Computed values

| crystal | case | method | remark | gallium-fluorine distance in the transition-state geometry, for the bond that forms [Å] | nitrogen-hydrogen distance in the transition-state geometry, for the bond that forms [Å] | arsenic-hydrogen distance in the transition-state geometry, for the bond that forms [Å] | F-H separation at the saddle point (bond broken in the reaction) [Å] | N-H separation at the saddle point (bond broken in the reaction) [Å] | lower bound on the magnitude of the transition-state imaginary frequency [1/cm] |
|---|---|---|---|---|---|---|---|---|---|
| GaAs(100)-(2×2), ending in As dimers with one H each | etch step *Ga + *AsH + HF(g) + NH3(g) → *Ga-F + *AsH-H + NH3(g) (HF splitting its H-F bond over Ga and AsH, with NH3 as the proton's relay), 1.28 nm² cell | r²SCAN+rVV10 | the saddle covers only a later part of the step | 1.84 | 1.01 | 1.65 | 2.20 | 1.54 | 294 |